{"formula": "Si(100)(2×1) with 0.5 ML OH and 0.5 ML H paired on each dimer, with OH confined to one side of the row", "case": "Sn atom (in C6H18N3Sn; bonded to 3 N, and to O of the surface) of the adsorbed product of the step O-H* + Sn(NMe2)4 → O-Sn(NMe2)3* + HNMe2, coverage 0.85 × 10¹⁴ cm⁻²", "xc": "r2SCAN ΔSCF on r2SCAN+rVV10 geometries", "remark": "not checked against measurements; the surface is metastable, as it has a lower form; the product may have lower forms", "initial-state part of the Sn 3d5/2 shift (relative to Sn bonded to 4 N in gaseous Sn(NMe2)4) [eV]": 1.01}